DFT results

- GeSi11 [P3m1, #156], substitutional As on the Si site (As_Si) (site 3 of 11), 1 out of 33: PET-OMat-S (machine-learned potential) substitution energy 0.36 eV
- AlIn3As4 [P-43m], Cd substituting for Al, 1 in 4: DFT-PBEsol (remark: doubtful: it includes the strain energy of another functional's geometry) substitution energy 1.16 eV